Mg3Cd3TeS5 (P31m) | LDA (remark: doubtful: it includes the strain energy of another functional's geometry) | energy of mixing from MgCdS2 and MgCdTe2 in the P3m1 structure: 3.960 meV/atom